Calculated properties

Y-doped rutile TiO<sub>2</sub> with 2 Y replacing Ti and 1 O vacancy per 8 formula units (lowest arrangement found, (110) film clamped to the lattice of SnO2, space group Imm2) was studied in HSE06 on r²SCAN+rVV10 geometries (remark: not checked against measurements; for one orientation of the dopants), where its calculated band gap equals 4.10 eV.